Calculated properties

| Compound | Symmetry | Method | Permittivity at 633 nm (ε1) | Permittivity at 633 nm (ε2) |
|---|---|---|---|---|
| YIn5 | No. 65 | r2SCAN | -25 | 30 |
| Pd5AuZn4 | No. 123 | r2SCAN | -8.1 | 13 |
| Nd2ReC2 | No. 62 | r2SCAN | 4.0 | 15 |
| MoNiB2 | No. 11 | r2SCAN | 4.8 | 25 |
| Cu4AgAl3 | No. 51 | r2SCAN | -2.2 | 22 |
| YAu4Ga | P2/m | r2SCAN | -15 | 18 |
| Tb4FeGa12 | No. 229 | r2SCAN | -3.9 | 27 |
| Sr2MgAu3Zn4 | No. 115 | r2SCAN | -16 | 14 |
| CaAg5Al7 | No. 44 | r2SCAN | -8.6 | 33 |
| SrPdZnSn2 | P4/nmm | r2SCAN | -4.9 | 12 |
| Pd4SnSe8 | No. 216 | r2SCAN | 6.5 | 13 |
| NdRhSn | No. 189 | r2SCAN | 10 | 19 |
| Zr3NiPt2ZnAl2 | No. 38 | r2SCAN | 0.70 | 28 |
| SrMg3Pt | No. 11 | r2SCAN | -12 | 11 |
| CeCu2In | Fm-3m | r2SCAN | -3.4 | 10 |
| Ir5AuZn6 | No. 71 | r2SCAN | -1.5 | 18 |
| Zr2Ni3Zn | No. 194 | r2SCAN | -5.6 | 31 |
| V3WCr | No. 12 | r2SCAN | 1.1 | 27 |
| GdZnIn | No. 194 | r2SCAN | 0.83 | 19 |
| Mg7Ga2 | No. 162 | r2SCAN | -34 | 17 |
| HfZrNi4In2 | No. 187 | r2SCAN | 5.4 | 11 |
| Sr3Zn8Ga3 | No. 12 | r2SCAN | -13 | 26 |
| Na2PdBr5 | No. 63 | r2SCAN+rVV10 | 3.3 | 4.9 |
| Ca3Au5 | No. 189 | r2SCAN | -9.2 | 11 |
| Y3Mg11 | No. 71 | r2SCAN | -5.0 | 18 |
| BaCuSnAs2 | No. 12 | r2SCAN+rVV10 | 12 | 13 |
| ScAu2Zn4 | No. 136 | r2SCAN | -5.8 | 20 |
| Sc4Cu3Zn | No. 47 | r2SCAN | -1.3 | 8.7 |
| Ca2MgGa6 | No. 164 | r2SCAN | -8.9 | 20 |
| Ni3Zn5 | No. 139 | r2SCAN | -7.1 | 11 |
| CaPd2B | No. 180 | r2SCAN | -7.6 | 17 |
| CaPdAgAu | No. 119 | r2SCAN | -6.3 | 11 |